Simulation summary

Q: What does ωB97X-D3(BJ) give for the product complex of the gas-phase abstraction Si(CH3)3(N(CH3)2) + F → Si(CH2)(CH3)2(N(CH3)2) + HF (doublet state)?
A: The C-H internuclear distance for the bond broken in going from reactants to products is 3.03 angstrom, the carbon-hydrogen bond order from Mayer analysis for the bond that the reaction breaks is 0.00, the F–H separation for the bond created by the reaction is 0.98 angstrom and the MBO of the F–H bond that forms in the reaction is 0.83.

Task: estimate the HSE06 result for the Ga<sub>Al</sub>–Zn<sub>Al</sub> pair in α-aluminum oxide (charge 0, spin 1/2, about C1 symmetry, nucleus: O with 3 Al at 1.88 to 2.02 Å, with the most spin) (remark: HSE06, which gave the structure, may spread the hole too far).
Answer: isotropic ¹⁷O HFCC -44.5 MHz, axial component of the ¹⁷O hyperfine tensor, (A∥ − A<sub>iso</sub>)/2 -99.1 MHz, electric quadrupole interaction constant eQV_zz/h of O-17 -10.9 MHz, η<sub>Q</sub> 0.28, Voronoi spin population of the atom 0.619 electrons and s-projected spin magnetization within the atom's PAW sphere 0.010 electrons

Q: What does rev-vdW-DF2 give for the band of the rock of CH3 bonded to Si (the highest in wavenumber of 3 such; 2 modes per cell) at the reacting site after the step SiMe3(NMe2) → SiMe3* + NMe2* on bare (100) facet of MgO (1.4 nm² supercell) (remark: not checked against measurements; the product may have lower forms)?
A: The IR intensity per cell with the field normal to the surface is 78 km/mol.

Task: estimate the binary-encounter-Bethe (BEB) theory on G0W0 levels//ωB97X-D3(BJ) result for gaseous S(OH)2 (name: dihydroxosulfur) (remark: this method missed its lab check).
Answer: total electron-impact ionization cross section at the peak 7.52 Å²

Task: estimate the RPBE ΔSCF on r²SCAN+rVV10 geometries result for a surface N atom (bonded to H and 3 Ti, and to Ti of the adsorbate; level with the adsorbate-free surface's top heavy atom; one of 2 alike) beside the adsorbed product of the step N-Ti(NEtMe)3* + NH3 → N-Ti(NH2)(NEtMe)2* + HNEtMe (earlier: Ti(NEtMe)4 binds at N-H and loses NEtMe as HNEtMe) on (111) surface of TiN with a full NH overlayer where the next nitrogen layer would lie (θ = 1.08 nm⁻²) (remark: its lab check passed, but had no case like this; an idealized termination; the product may have lower forms).
Answer: N 1s binding energy (referenced to the Fermi level, calibrated to one measured line) 396.68 eV and E<sub>B</sub>(N 1s) − E<sub>B</sub>(substrate N 1s) -0.54 eV

Task: estimate the HSE06 result for interstitial H near the interface of GeO2 on Ge(001) (0.3 Å into the amorphous GeO2 from interface 1, bonded to 1 O at charge +1, bonded to 1 Ge at charge -1) (remark: one site in one model; the H stays a proton, with its electrons on the stack's own atoms).
Answer: net spin moment, q = 0 1 μ_B, minimum bond length at the H atom (H–O bond), charge state 0 0.974 angstrom, intrinsic atomic orbital (IAO) partial charge of H in charge state 0 0.38 e and max. Hirshfeld spin per atom (Ge, q = 0) 0.32 μ_B

Task: estimate the optB86b-vdW result for a heterobilayer of monolayer H-MoTe<sub>2</sub> over a polar monolayer of CuGaP<sub>2</sub>Se<sub>6</sub> (√3×√3 on 1×1 cells, rotated by 30°, the polar layer strained to fit, the polar layer's dipole towards H-MoTe2, which lies on its side with the Cu) (remark: not checked against measurements; the polarity is only the starting one, as the polar layer doesn't keep both).
Answer: electrostatic potential step ΔV (upper minus lower vacuum) -0.047 V

Task: estimate the r2SCAN result for Si substituting for C close to the interface between Al<sub>2</sub>O<sub>3</sub> and 4H-SiC(0001) (Al<sub>2</sub>O<sub>3</sub>/4H-SiC(000-1) (C-face), interface 2, depth 0.5 Å in the 4H-SiC, coordinated by 1 O + 3 Si) (remark: one site in one model; not converged with the cell's size; the same calculation in HSE06 missed its lab check).
Answer: U_eff (q = +1) 0.39 eV

Task: estimate the HSE06 on r²SCAN geometries result for an O atom (bonded to 2 In and 2 Zn; 3.11 Å from the defect) at an O vacancy holding one H (charge -1; as H on metal; the missing O was bonded to 4 Zn; nearest metals Zn at 1.6 Å, Zn at 1.6 Å, Zn at 1.8 Å, Zn at 2.1 Å and Zn at 3.3 Å) in In-Zn-O in the amorphous phase (In:Zn at. ratio 1:2) (remark: such values missed their lab check; a learned potential made the glass; it may ionize in a larger cell; metals trap two of the electrons, and in HSE06 such forms are almost never as stable as charge +1).
Answer: ¹⁷O NMR quadrupolar coupling parameter C_Q -2.20 MHz

Task: estimate the r²SCAN on r²SCAN+rVV10 geometries result for a surface O atom (bonded to 3 Hf, and to Ga of the adsorbate; 1.7 Å below the adsorbate-free surface's top heavy atom) beside the adsorbed product of the step O-H* + O-Ga(OH)2* → (O)2Ga(OH)* + H2O (earlier: GaMe3 binds at O-H and loses Me as CH4, then H2O replaces the grafted group's Me with OH, releasing CH4 (twice)) on surface-hydroxylated m-HfO<sub>2</sub>(-111) (2.3 OH_t and 2.3 OH_br per nm²) (θ = 0.76 nm⁻²) (remark: the product may have lower forms).
Answer: initial-state Bader charge of O (no core hole) -1.35 e and q<sub>Bader</sub>(O) with the core hole (hole charge included) -0.83 e

Task: estimate the PBEsol result for the band of the Ru-C stretch of CH3 bonded to Ru (one mode per cell) at the reacting site after the step InMe3 → InMe2* + Me* on Ru(0001) covered by a quarter monolayer of hcp-hollow O in a (2×2) structure (1.0 nm² supercell) (remark: another conformer than in r2SCAN+rVV10; the product may have lower forms).
Answer: mean bond distance of the stretching bonds 2.139 angstrom

Q: What does LAK on r²SCAN geometries give for a Ga atom (bonded to 4 O; 2.52 Å from the defect) at an O vacancy (charge +2; the missing O was bonded to 2 Ga and 2 Zn; nearest metals Zn at 2.1 Å, Ga at 2.5 Å, Zn at 2.5 Å, Ga at 3.3 Å and Ga at 3.3 Å) in amorphous In-Ga-Zn-O (In:Ga:Zn = 1:3:6) (remark: such values missed their lab check; a learned potential made the glass; includes a lasting rearrangement of the glass)?
A: The gallium-71 quadrupolar coupling C_Q is 27.6 MHz.

Task: estimate the HSE06 on r²SCAN geometries result for an O atom (bonded to 3 Ga at 1.86 to 1.91 Å) in amorphous In-Ga-Zn-O (In:Ga:Zn = 1:4:1) (non-defective cell, melt-quench realization 3) (remark: such values missed their lab check; a learned potential made the glass).
Answer: ¹⁷O NMR quadrupolar coupling parameter C_Q 5.58 MHz

Task: estimate the HSE06 result for the Al<sub>Hf</sub>–H<sub>i</sub> pair in HfZrO<sub>4</sub> (HZO) (Pc) (polar orthorhombic phase, Hf and Zr in alternate (001) planes, charge +1, spin 1/2, about C1 symmetry, nucleus: Al with 6 O at 1.86 to 2.14 Å and 1 H at 2.13 Å, part of the defect, 2.14 Å from the atom with the most spin) (remark: a lower, rearranged state exists; the isotropic part lacks core polarization).
Answer: smallest-magnitude principal value of the ²⁷Al hyperfine tensor -11.1 MHz, ²⁷Al principal hyperfine constant A<sub>ii</sub> (middle in magnitude) -13.9 MHz and aluminum-27 A-tensor principal value with the largest magnitude -14.1 MHz

Task: estimate the HSE06 result for an O vacancy near the interface of HfO2/SiO2 on Si(001) (model 2) (2.8 Å inside a-SiO<sub>2</sub>, from interface 3, the second interface of SiO<sub>2</sub> with HfO<sub>2</sub>, at a 2-fold Si-coordinated site) (remark: one site in one model; a metastable level; the carrier is trapped on other atoms nearby; its rebonding leaves an atom further out short of a bond; the defect moves or rebonds away from this site; not converged with the cell's size; this method missed its lab check).
Answer: +2/+1 CTL with respect to the VBM of Si 0.63 eV, CTL (+2/+1) depth below the Si CBM 0.50 eV, +2/+1 CTL referenced to the VBM of amorphous HfO<sub>2</sub> 3.38 eV, energy from the +2/+1 transition level up to the amorphous HfO<sub>2</sub> CBM 2.18 eV, +2/+1 CTL referenced to the VBM of amorphous SiO<sub>2</sub> 4.27 eV and energy from the +2/+1 transition level up to the amorphous SiO<sub>2</sub> CBM 3.20 eV

Q: What does DD-RSH-CAM give for Pb<sub>Mg</sub> in rutile magnesium fluoride?
A: The highest stable charge q is 2 e and the lowest thermodynamically stable charge state is -2 e.

Task: estimate the r²SCAN ΔSCF on r²SCAN+rVV10 geometries result for a C atom (in C4H10In; bonded to 3 H and C; one of 2 alike) of the adsorbed product of the step O-H* + InEt3 → O-InEt2* + C2H6 on hydroxylated w-ZnO(0001) with a bridging OH coverage of 5.6 nm⁻² (θ = 0.92 nm⁻²) (remark: not checked against measurements; the slab has an unscreened polarization field; the product may have lower forms).
Answer: core-level C 1s binding-energy shift (relative to C bonded to 3 H and C in gaseous InEt3) -2.09 eV, initial-state part of the C 1s shift (relative to C bonded to 3 H and C in gaseous InEt3) -0.77 eV and final-state (screening) part of the C 1s shift (relative to C bonded to 3 H and C in gaseous InEt3) -1.32 eV

Q: What does r2SCAN give for an O atom (bonded to 4 Zn; 3.57 Å from the defect) at an O vacancy (charge +2; the missing O was bonded to 2 Ga and 1 Zn; nearest metals Ga at 2.1 Å, Zn at 2.6 Å, Zn at 3.0 Å, Ga at 3.3 Å and Zn at 3.4 Å) in Ga-Zn-O in the amorphous phase (Ga:Zn at. ratio 1:5) (remark: not checked against measurements; a learned potential made the glass; without the cell's charged background, about 0.2 eV higher per unit of positive charge; with the core hole its sign may differ)?
A: The O 1s binding energy shift in the initial-state approximation, relative to the O mean in the pristine film is -0.17 eV and the initial-state contribution to the O 1s binding energy shift, referenced to the same atom with no defect present is 0.33 eV.

Q: What does PBEsol ΔSCF on r²SCAN+rVV10 geometries give for a surface N atom (bonded to 3 Si, and to Hf of the adsorbate; 0.3 Å above the adsorbate-free surface's top heavy atom) beside intact adsorbed Hf(NMe2)4 on bare (10-10) face of beta-Si<sub>3</sub>N<sub>4</sub> (θ = 0.76 nm⁻²) (remark: its lab check passed, but had no case like this; at best metastable, as a reacted form is lower; a bond of the surface opens)?
A: The N 1s core ionization energy (relative to the vacuum level of the surface with no adsorbate, calibrated using one experimental peak) is 404.27 eV and the E<sub>B</sub>(N 1s) − E<sub>B</sub>(substrate N 1s) is 0.61 eV.

Task: estimate the PW6B95-D3(BJ)//ωB97X-D3(BJ) result for the gas-phase ligand exchange Cu(acac)2 + AlI3 → Cu(acac)I + Al(acac)I2 (acac: acetylacetonate) (remark: not checked against measurements).
Answer: ΔH<sub>rxn</sub> at 298 K -145.5 kJ/mol

Task: estimate the DD-PBE0 on HSE06 geometries result for the F<sub>O</sub>–La<sub>Zr</sub> pair in zircon (ZrSiO<sub>4</sub>) (charge -1, spin 1/2, about Cs symmetry, nucleus: Si with 4 O at 1.61 to 1.63 Å, 3.66 Å from the atom with the most spin, mean of 2 alike) (remark: this charge is never the stable one).
Answer: Voronoi spin population of the atom 0.005 electrons

Q: What does r²SCAN+rVV10//rev-vdW-DF2 give for the reaction Ti(N(CH3)2)3(Cp)* + H* → Ti(N(CH3)2)3* + CpH* on Si-terminated C54-TiSi2(111) precovered with 13.2 H per nm² (1.82 nm² surface supercell) (remark: the same calculation in rev-vdW-DF2 missed its lab check on clean surfaces' barriers; the layer has a lower arrangement that the search missed; the surface itself rearranges; the layer rearranges into a lower form than its reference; the search may have missed a lower arrangement of the layer; may include a further rebuilding of the surface; the clean surface's value is doubtful; the barrier may be too low, as DFT didn't follow the whole path; only an estimate, as no saddle converged; it binds differently on the clean surface; the clean surface's cell may differ in width)?
A: The transition-state energy relative to that on the clean surface, both referenced to the gas phase is -0.01 eV.

Q: What does r²SCAN+rVV10 give for the etch step (*C)2(*CH)CH + H2O(g) → (*C)2CH(OH) + *CH2 (H2O breaking the C-C dimer bond) on diamond(100)-(2×1), with one H on each dimer atom (1.01 nm² supercell) (remark: the saddle may be that of another motion; charges from the smooth valence density)?
A: The transition-state Bader charge summed over all atoms of the incoming gas is -0.48 e.

Task: estimate the HSE06 result for Au<sub>Hf</sub> in tetragonal HfSiO<sub>4</sub> (hafnium silicate) (I4<sub>1</sub>/amd).
Answer: lowest thermodynamically stable charge state -3 e

Q: What does RPBE give for an individual nickel atom adsorbed on the (111) surface of platinum under an equibiaxial compressive strain of 1.5% (remark: not checked against measurements)?
A: The hopping barrier along the easiest diffusion direction is 0.216 eV.

Task: estimate the rev-vdW-DF2 result for HCOOH* → HCO* + OH* on Mo(321) precovered with 7.2 Cl atoms/nm² (1.11 nm² surface supercell) (remark: this method missed its lab check on clean surfaces' barriers; the layer rearranges into a higher form than its reference, and a lower one may exist).
Answer: barrier height from the adsorbed reactant to the transition state 0.44 eV

Task: estimate the r2SCAN result for Mg<sub>Al</sub> in tetragonal TiAlN<sub>2</sub> (I4<sub>1</sub>/amd) (alloy with an ordered atomic arrangement) (remark: not checked against measurements).
Answer: solution energy of Mg relative to bulk Mg and bulk Al -0.29 eV

Q: What does ωB97M-V//r²SCAN+rVV10 with a CCSD(T) cluster correction give for the reaction P(SiH3)3(g) + Cl* → P(SiH3)2* + SiH3Cl(g) (exchange with a surface group; the two bonds swap partners) at a surface Sn atom next to Ge on Ge(001)-(2×1)-Cl surface (surface cell area 2.56 nm²) (remark: not checked against measurements)?
A: The ΔE<sub>ads</sub> before reaction (negative if bound) is -0.67 eV, the overall reaction energy, from separated reactants to separated products is -0.69 eV, the reaction energy ΔE, separated reactants → adsorbed products (before desorption) is -0.92 eV and the desorption energy of the gas-phase product is 0.23 eV.

Q: What does r2SCAN give for Zn on Si's site next to interstitial O in diamond cubic Si (Fd-3m) (net spin 1 μB at charge -1 and 0 μB at charge -2) (remark: the pair isn't bound at some charges; this method missed its lab check)?
A: The E(−/2−) - E<sub>VBM</sub> is 0.73 eV and the E<sub>CBM</sub> - E(−/2−) is 0.05 eV.

Task: estimate the G0W0@ωB97X-D3(BJ)//ωB97X-D3(BJ) result for gaseous Al(PH3) (name: (phosphine)aluminium) (remark: not checked against measurements).
Answer: E<sub>B</sub> of occupied level 1 (numbered from the HOMO, degenerate levels grouped) 5.6 eV, E<sub>B</sub> of occupied level 2 (numbered from the HOMO, degenerate levels grouped) 8.3 eV, E<sub>B</sub> of occupied level 3 (numbered from the HOMO, degenerate levels grouped) 8.9 eV, E<sub>B</sub> of occupied level 4 (numbered from the HOMO, degenerate levels grouped) 12.5 eV, E<sub>B</sub> of occupied level 5 (numbered from the HOMO, degenerate levels grouped) 12.8 eV and E<sub>B</sub> of occupied level 6 (numbered from the HOMO, degenerate levels grouped) 14.3 eV

Task: estimate the HSE06 on r²SCAN geometries result for an O atom (bonded to 3 In and 1 Zn; 3.25 Å from the defect) at interstitial H (charge -1; as H on metal; nearest metals Ga at 1.6 Å, In at 2.1 Å, In at 2.9 Å, Zn at 3.4 Å and Ga at 3.7 Å) in amorphous In-Ga-Zn-O (In:Ga:Zn = 2:1:3) (remark: such values missed their lab check; a learned potential made the glass; usually not the lowest form at this charge; includes a lasting rearrangement of the glass; the sign means little, as η is near 1).
Answer: ¹⁷O NMR quadrupolar coupling parameter C_Q 4.35 MHz

Task: estimate the r²SCAN+rVV10 result for a surface Zr atom (bonded to 6 O, and to Se of the adsorbate; 1.7 Å below the adsorbate-free surface's top heavy atom) beside reacted H2Se (split into HSe (on Zr) and H (on O)) on surface-hydroxylated m-ZrO<sub>2</sub>(-111) (4.5 OH_br/nm²) (θ = 0.75 nm⁻²) (remark: other products may be lower).
Answer: distance from Zr to its nearest bonded O neighbour 2.08 angstrom, longest Zr-O bond distance 2.29 angstrom and interatomic distance of the Zr-Se bond (substrate to adsorbate) 2.77 angstrom